Calculated properties

Rb2KCrOF5 (space group Fmm2) was studied in r²SCAN+U, where its magnetic moment equals 0.20 μ_B/atom.

YRhPtSi2 (space group P4/nmm) was studied in r2SCAN, where its shear elastic modulus equals 75.0 GPa, its Young's modulus E equals 196 GPa, its Poisson ratio (ν) equals 0.31, its crystallographic density D_x equals 8.79 g/cm^3, its hydrostatic bulk modulus equals 171 GPa and its universal elastic anisotropy (A_U) equals 0.10.

Fr2TlMo3F12 (space group R-3m) was studied in HSE06, where its calculated VBM–CBM gap equals 3.33 eV.

copper diselenide (CuSe2) (space group P6_3/mmc) was studied in r2SCAN, where its average net Bader charge per Cu atom equals 0.53 e and its average net Bader charge per Se atom equals -0.26 e.

Within r²SCAN+U, Li4CoO4 (space group P-1) is found to have a magnetic moment of 0.00 μ_B/atom.

Within r²SCAN+rVV10 shifted to the HSE06 gap, Rb2PbHfTe4 (space group P2/m) is found to have a n_∞ of 2.97, a high-frequency dielectric constant ε_∞ of 8.84, a n(589 nm) of 4.28, a long-wavelength birefringence of 0.570, a refractive-index anisotropy at 589 nm of 2.634 and an E_onset (direct absorption, α = 1/μm) of 1.27 eV.

Within r²SCAN shifted to the HSE06 gap, Ac5As2O10Cl (space group C2/m) is found to have a n_∞ of 1.94, a high-frequency dielectric constant ε_∞ of 3.77, a n(589 nm) of 1.98, a long-wavelength birefringence of 0.059, a refractive-index anisotropy at 589 nm of 0.064 and a ν_d of 38.

AcTl2O (space group P4/nmm) was studied in r²SCAN+rVV10, where its formation energy from the elements equals -1.71 eV/atom.

The 193Ir Mössbauer spectrum of LaYIr4 (space group F-43m) was studied in r2SCAN, where its δ_IS (Ir, rel. to Ir metal) equals 1.05 mm/s.

AcFePoO6 (space group P-31c) was studied in r²SCAN+U, where its critical temperature for antiferromagnetic order equals 3.1 K, its mean-field ordering temperature equals 6.7 K, its paramagnetic Curie temperature θ_p equals -15 K, its bandwidth of the spin-wave dispersion equals 1.1 meV, its largest spin-wave velocity equals 0.78 km/s and its lowest magnon propagation speed equals 0.06 km/s.

Sc3ZnGa3Ge2 (space group P-62m) was studied in r2SCAN, where its minimum Zn–Ga interatomic distance equals 2.60 Å, its minimum Ga–Ge interatomic distance equals 2.61 Å and its minimum Sc–Zn interatomic distance equals 2.72 Å.

Within r²SCAN+rVV10, AgBSe2 (space group P-1) is found to have a distance to the convex hull of 126 meV atom⁻¹, a cohesive energy E_c of 3.76 eV/atom and a crystallographic density D_x of 4.98 g/cm^3.

Within HSE06, MnV2SbO8 (space group Cmmm) is found to have a maximum absolute site-projected moment within Mn spheres of 3.36 μB and a maximum absolute site-projected moment within V spheres of 0.86 μB.

Y2Co3CuGe4 (space group P-4m2) was studied in r2SCAN, where its magnetic moment equals 0.00 μ_B/atom.

YTaB4 (space group P6/mmm) was studied in r2SCAN, where its density of states at the Fermi energy including spin-orbit interaction equals 0.15 per eV per atom and its cohesive energy E_c including the spin-orbit interaction equals 6.85 eV/atom.

Cu3MnTe4 (space group P-43m) was studied in r²SCAN+rVV10, where its formation energy from the elements equals -0.18 eV/atom.

Y2CuAl (space group P4/mmm) was studied in r2SCAN, where its interband ε_2 at 3 eV equals 13 and its interband ε_2 at 5 eV equals 7.0.

Ta4Nb5Rh2 (space group C2/m) was studied in r2SCAN, where its EFG tensor eigenvalue V_zz for Rh equals -6.92 ×10²¹ V/m² and its EFG asymmetry (Rh) equals 0.68.

Within r²SCAN+rVV10, Na2MgZrTe4 (space group P2/m) is found to have a hole effective mass along b of 0.27 m_e, an effective hole mass parallel to a of 0.41 m_e and an out-of-plane hole effective mass (⊥ ab) of 3.3 m_e.

Within r²SCAN + SOC, TlInAl2Cl8 (space group R-3) is found to have an energy separation of the spin-split valence bands of 0.00 meV, a valence-band linear Rashba/Dresselhaus spin-splitting coefficient of 0.00 eV Å, a spin-splitting energy ΔE (CB) of 0.00 meV and a conduction band spin splitting parameter α_c of 0.00 eV Å.

Within r2SCAN, Nb14WMn (space group P4/mmm) is found to have a minimum Nb–W interatomic distance of 2.81 Å, a smallest niobium–niobium separation d_min of 2.82 Å and a minimum Nb–Mn interatomic distance of 2.86 Å.

Ca2CoF7 (space group Pnma) was studied in r²SCAN+U, where its magnetic moment equals 0.00 μ_B/atom.

Within r²SCAN shifted to the HSE06 gap, LaCeMn2Sb2O2 (space group P4mm) is found to have a real part of the refractive index at 589 nm with the electric field perpendicular to c of 3.65 and a RI at 589 nm (along c) of 3.08.

TlBaFe2Br8 (space group P1) was studied in r²SCAN+U+rVV10, where its m_e* along b equals 9.9 m_e.